[PET-OMAD-S (machine-learned potential)] ordered GeTe₀.₂₅Se₀.₇₅ (R3m, rhombohedral), pressure: 4 GPa: wavenumber of the lowest-lying optical phonon at the Brillouin zone centre (negative if imaginary) = 50.96 1/cm
[GGA-PBEsol] Pb₃Si₃WO₁₂ (R3, rhombohedral): wavenumber of the lowest-lying optical phonon at the Brillouin zone centre (negative if imaginary) = 51.68 1/cm